DFT results

Q: What does vdW-DF2 give for TaCl5 adsorbed on bare Ni(111) (coverage 1.20 per nm², intact)?
A: The length of the shortest adsorbate-to-surface Ta-Ni bond is 2.41 Å.